Calculated properties

Ti4NbCN4 [I4/mmm], (001) surface, 10.6 Å film; HSE; work function Φ: 2.67 eV
S3 Sc6 Se2 [C2/m], Cl(S) (site 2 of 2), sublattice concentration 1/9; MVS; average DOS within approximately ±0.4 eV of the Fermi level: 0.543 states/eV per atom